Simulation summary

LDA on r2SCAN+rVV10 geometries predicts that a vacuum-separated ZrO2 (111) slab containing 6 cation planes and constructed from the non-centrosymmetric orthorhombic structure (space group Pca2_1) (P ∥ c, 1 OH⁻ (positive face) and 1 H⁺ (negative face) per 46 Å² cell, with 2 Gd in place of Zr and 1 missing O, dopants in the +P face's outermost cation layer) (remark: not checked against measurements; includes a lasting rearrangement of the host) has an energy of solution of bixbyite Gd2O3 with formation of monoclinic ZrO2 of -0.927 eV per Gd.